Calculated properties

We ran DFT-r2SCAN on AgPd3 [Imm2, No. 44] and found that its average Bader charge of Pd is -0.05 e and its average Bader charge of Ag is 0.16 e. We ran DFT-r2SCAN on In5La2Mg [I4/mmm, No. 139] and found that its average Bader charge of La is 1.15 e, its average Bader charge of Mg is 1.07 e and its average Bader charge of In is -0.67 e. When Y4Au3In [P4/mmm] is calculated with DFT-r2SCAN, the average Bader charge of Y is 1.69 e, the average Bader charge of Au is -1.80 e and the average Bader charge of In is -1.35 e. When Au3Cu4 [Immm, No. 71] is calculated with DFT-r2SCAN, the average Bader charge of Cu is 0.29 e and the average Bader charge of Au is -0.39 e. When Mg3BeAl8O16 [P63mc] is calculated with DFT-r2SCAN, the average Bader charge of Mg is 1.75 e, the average Bader charge of Be is 1.75 e, the average Bader charge of Al is 2.58 e and the average Bader charge of O is -1.73 e. We ran DFT-r2SCAN on CaY3Zn2 [P4/mmm, No. 123] and found that its average Bader charge of Ca is 1.07 e, its average Bader charge of Y is 0.81 e and its average Bader charge of Zn is -1.74 e. We ran DFT-r2SCAN on HfNb2Ge2 [P4/mbm] and found that its average Bader charge of Hf is 1.17 e, its average Bader charge of Nb is 0.67 e and its average Bader charge of Ge is -1.26 e. We ran r²SCAN+rVV10 on Cr4Te8Ti [P-3m1, No. 164] and found that its average Bader charge of Cr is 0.97 e, its average Bader charge of Ti is 1.43 e and its average Bader charge of Te is -0.66 e. We ran DFT-r2SCAN on B4BaLa3O12 [R32, No. 155] and found that its average Bader charge of Ba is 1.67 e, its average Bader charge of La is 2.27 e, its average Bader charge of B is 2.41 e and its average Bader charge of O is -1.51 e. When C10H14B2CdCl4N2O4 [P-1, No. 2] is calculated with r²SCAN+rVV10, the average Bader charge of N is -1.37 e, the average Bader charge of H is 0.34 e, the average Bader charge of Cd is 1.23 e, the average Bader charge of B is 2.31 e, the average Bader charge of C is 0.07 e and the average Bader charge of O is -1.45 e. We ran DFT-r2SCAN on Ag3MgZn2 [Cmmm, No. 65] and found that its average Bader charge of Mg is 1.57 e, its average Bader charge of Ag is -0.67 e and its average Bader charge of Zn is 0.21 e. We ran DFT-r2SCAN on Hf2Pd9In [P4/mmm] and found that its average Bader charge of Hf is 1.85 e, its average Bader charge of Pd is -0.50 e and its average Bader charge of In is 0.81 e.